Simulation summary

Calculations on In2SiBi2 [C2/m] with GGA-PBEsol yield a mean Si-site bond distance (CN = 9) of 3.108 Å.